Calculated properties

polar orthorhombic (Pca21) HfO2 with Gd on 12.5% of the cation sites and compensating vacancies on 3.12% of the O sites ((111) film at 0% biaxial strain, one quasi-random Hf28Gd4O62 cell, single domain, axis 1 the long one and 3 along the polarization as counted from fluorite) was studied in DFT-LDA (remark: not checked against measurements), where its piezoelectric stress constant e33 equals -0.81 C/m², its piezoelectric stress constant e31 equals 0.05 C/m², its piezoelectric stress constant e32 equals -0.95 C/m², its piezoelectric stress constant e15 equals 0.31 C/m² and its piezoelectric stress constant e24 equals 0.78 C/m². Ga-vacancy defect near the interface of a pseudomorphically strained Al$_{0.25}$Ga$_{0.75}$N epilayer on GaN(0001) (4.2 Å into the Al0.25Ga0.75N from interface 1, the Ga face, (0001), of GaN against Al0.25Ga0.75N, at a site bonded to 4 N) was studied in HSE (remark: one site in one model; the defect moves or rebonds away from this site; a broken-symmetry spin state; this method missed its lab check), where its effective correlation energy U for defect charge q = +1 equals 0.02 eV. Within HSE, an O vacancy near the interface of SiO2 on the polar faces of 4H-SiC (3.1 Å into the amorphous SiO2 from interface 1, the Si face, (0001), of 4H-SiC against SiO2, total charge 0, reaction: Si-Si + HF → Si-F + H-Si) (remark: one path at one site in one model; not checked against measurements) is found to have a forward energy barrier of 0.65 eV, a backward barrier of 2.42 eV and an energy change of the reaction (products minus reactants) of -1.77 eV. The band of the bend of OH bonded to Si (mixed with the Si-O stretch of OH bonded to Si; the lower in wavenumber of 2 such; one mode per cell) at the reacting site before the step O-HfCl3* + tBuOH → O-HfCl2(OtBu)* + HCl (earlier: HfCl4 binds at O-H and loses Cl as HCl) on α-cristobalite SiO$_{2}$(101) with a single-silanol density of 4.9 nm⁻² (1.6 nm² cell) was studied in r²SCAN+rVV10 (remark: such values missed their lab check in r2SCAN+rVV10), where its ν̃_harm equals 874 cm-1. Er substituting for Mo in 3R-moly disulfide (R3m) was studied in G0W0 from r²SCAN + r²SCAN+rVV10 relaxation energies (remark: a charge may not be stable; an unsure finite-size correction; not converged with the cell's size; not checked against measurements; 4f levels left out), where its (2-/3-) thermodynamic transition level above the valence band edge equals 1.32 eV. An O atom (neighbours Zn at 1.97 Å (which has 4 O), Zn at 2.07 Å (5 O), In at 2.08 Å (5 O), In at 2.29 Å (5 O); 2.93 Å from the defect) at an O vacancy (charge 0; the missing O was bonded to 1 In and 3 Zn; nearest metals Zn at 1.7 Å, Zn at 1.8 Å, In at 2.2 Å, Zn at 2.7 Å and In at 3.0 Å) in In-Zn-O in the amorphous phase (In:Zn at. ratio 1:2) was studied in r²SCAN ΔSCF (remark: not checked against measurements; a learned potential made the glass; it may ionize in a larger cell; includes a lasting rearrangement of the glass), where its O 1s BE shift vs. mean O BE of the defect-free film equals -0.12 eV. Within r²SCAN, a Ga atom (bonded to 6 O; to 5 O without the defect; 3.78 Å from the defect) at an O vacancy (charge +2; the missing O was bonded to 3 Ga; nearest metals Ga at 1.9 Å, Ga at 2.4 Å, Ga at 2.7 Å, Ga at 3.0 Å and Ga at 3.2 Å) in amorphous form of Ga$_{2}$O$_{3}$ (remark: not checked against measurements; a learned potential made the glass; without the cell's charged background, about 0.2 eV higher per unit of positive charge; with the core hole its sign may differ) is found to have an initial-state ΔBE(Ga 1s) vs. the Ga mean in the defect-free film of 0.38 eV and an initial-state Ga 1s core-level shift (CLS) from the same atom's binding energy in the pristine structure of 0.02 eV. Within r²SCAN, Re substituting for Zr in Pb$_{2}$ZrTiO$_{6}$ (lead zirconate titanate 50/50) (R3m) is found to have a nearest-neighbor Re-O distance (charge state -3) of 2.07 Å and an off-centre displacement of the Re atom at charge -3 of 0.11 Å.